DFT results

crystal & symmetry & system & functional & remark & result \\
\hline
Ni2P2O7 & P-31m & gap: HSE06, wavelength: 589, thickness: 500 & r²SCAN+U with independent particles and HSE06's gap, where absorption reaches 1 per μm & by direct transitions alone, 0.05 eV above the indirect gap & photon energy at which absorption reaches 1 per μm 5.42 eV \\
sodium lanthanum oxide NaLaO2 & I4_1/amd, #141 & - & r²SCAN & - & density 4.90 g/cm³; energy above competing phases -68 meV/atom; cohesive energy 5.56 eV/atom \\